Computed values

Q: What does r²SCAN give for MgSc2In (space group No. 12)?
A: The lattice constant a is 6.476 Å, the lattice constant b is 6.474 Å, the lattice constant c is 4.281 Å, the density is 4.238 g/cm³, the mean distance to the nearest neighbour is 3.134 Å and the mean distance from Mg to its 12 nearest neighbours is 3.169 Å.